[transition-state theory on r2SCAN+rVV10] a-SiO2 slab with a surface OH concentration of 4.1 per nm², reaction (O)2Si(SiCl3)Cl* + H2O → (O)2Si(SiCl3)(OH)* + HCl (co-reactant's ligand exchange; following O-H* + Si2Cl6 → O-Si(SiCl3)Cl2* + HCl and then O-H* + O-Si(SiCl3)Cl2* → (O)2Si(SiCl3)Cl* + HCl; the grafted Si is bonded to two O of the surface; SiCl3 = trichlorosilyl), 1.45 nm² surface cell (remark: this method missed its lab check on barriers; a higher saddle may lie on the way; one patch of a glass that a learned potential made): log10 reaction rate (s⁻¹ per free site, from the gas, 1 Torr, 100 °C) = -1.0, log10 reaction rate (s⁻¹ per free site, from the gas, 1 Torr, 200 °C) = -0.5, log10 reaction rate (s⁻¹ per free site, from the gas, 1 Torr, 300 °C) = -0.2, log10 reaction rate (s⁻¹ per free site, from the gas, 1 Torr, 400 °C) = 0.0, base-10 logarithm of the forward reaction rate constant (s⁻¹) from the adsorbed complex at 100 °C = 2.4, base-10 logarithm of the forward reaction rate constant (s⁻¹) from the adsorbed complex at 200 °C = 4.2
[transition-state theory on HSE06-D3(BJ)//r2SCAN+rVV10] Si(110), with one H on each top Si atom, etch step (*Si)(*SiH)2Si• + SF4(g) → (*Si)(*SiH)2SiF + SF3(g) (the dangling bond taking F from SF4), 1.25 nm² cell (remark: this method missed its lab check on barriers; semilocal DFT tends to lower or remove radicals' barriers): log10 reaction rate (s⁻¹ per free site, from gas, 1 Torr, 25 °C) = -1.6, log10 reaction rate (s⁻¹ per free site, from gas, 1 Torr, 250 °C) = -0.1, log10 reaction rate (s⁻¹ per free site, from gas, 1 Torr, 600 °C) = 0.9, log10 k (k in s⁻¹, reaction from the adsorbed state, 25 °C) = 5.2, log10 k (k in s⁻¹, reaction from the adsorbed state, 250 °C) = 8.6, log10 k (k in s⁻¹, reaction from the adsorbed state, 600 °C) = 10.4
[transition-state theory on HSE06-D3(BJ)//r2SCAN+rVV10] Ge(110), with one H on each top Ge atom, etch step (*Ge)(*GeH)2GeH + H2(g) → (*GeH)2GeH2 + *GeH (H2 breaking the Ge-Ge back bond), 1.36 nm² cell (remark: r2SCAN+rVV10 missed its lab check on barriers): log10 reaction rate (s⁻¹ per free site, from gas, 1 Torr, 25 °C) = -37.8, log10 reaction rate (s⁻¹ per free site, from gas, 1 Torr, 250 °C) = -19.4, log10 reaction rate (s⁻¹ per free site, from gas, 1 Torr, 600 °C) = -9.6
[transition-state theory on HSE06-D3(BJ)//r2SCAN+rVV10] a-Si3N4 with 4.3 NH2/nm² and 4.3 NH/nm², etch step (*N)3SiF + HF(g) → (*N)2SiF2 + *NH (HF breaking the Si-N back bond, with a neighbouring group of the surface as the proton's relay), at the Si atom initially bonded to one F (1.60 Å) and three N (1.73, 1.76, 1.78 Å), 1.78 Å bond cleaved, 1.16 nm² surface cell (remark: r2SCAN+rVV10 missed its lab check on barriers; a higher saddle may lie on the way; its edge-sharing tetrahedra may be unusually reactive; one patch of a glass that a learned potential made; one site of one small amorphous model; the surface is metastable, as it has a lower form): log10 reaction rate (s⁻¹ per free site, from gas, 1 Torr, 250 °C) = -5.8, log10 reaction rate (s⁻¹ per free site, from gas, 1 Torr, 600 °C) = -2.6, log10 k (k in s⁻¹, reaction from the adsorbed state, 25 °C) = -14.4, log10 k (k in s⁻¹, reaction from the adsorbed state, 250 °C) = -3.2, log10 k (k in s⁻¹, reaction from the adsorbed state, 600 °C) = 2.8